[DFT-LDA] TiGeO4 [Cmmm]: computed energy gap = 1.14 eV
[PBE+D3(BJ)] HfSSe [C2/m], +2.4% [010]/[100] shear strain: lowest q = 0 optical phonon frequency ν_opt (minus sign if imaginary) = 55.14 cm-1
[GGA-PBE] YScInN3 (yttrium scandium indium nitride) [P3m1]: volume = 13.1 Å^3/atom
[MACE-MPA-0 (machine-learned potential)] Hf3Ge3N8 [R-3m]: lowest q = 0 optical phonon frequency ν_opt (minus sign if imaginary) = -26.37 cm-1
[PET-OMAD-S (machine-learned potential)] NaAlTe2 (sodium aluminum telluride) [I4/mcm], uniaxial strain ε = +4.5% along [100]: strain energy = 1.163 meV per atom, axial stress under uniaxial loading (tensile positive) = 0.320 GPa
[r2SCAN+rVV10] YbMn2Sb2 [P-3m1], -2% biaxial strain in the (0001) plane (remark: 4f moments left out): net magnetization = 0.00 μB per atom
[DFT-LDA] Mn3PtN [R-3m], +1% biaxial strain in the (10-10) plane: net magnetization = 0.00 μB per atom
[MACE-MPA-0 (machine-learned potential)] ordered PdIn1.25Ga0.75 [P-43m]: formation enthalpy = -0.39 eV per atom